compound	case	method	remark	polar displacement in the film's middle as a share of the bulk's (along the bulk's direction) [%]	polar displacement of the cations relative to the anions in the film's middle (in-plane magnitude) [Å]	polar displacement of the cations relative to the anions in the film's middle (toward the positive face) [Å]
free-standing (011) slab of polar orthorhombic (Pca21) Hf0.5Zr0.5O2 with 8 cation layers	clean slab, biaxial strain of -3%, polar axis along c, alternating Hf/Zr layers	r2SCAN+rVV10	not checked against measurements; it may have no barrier to the lower form; only metastable	65	0.222	0.075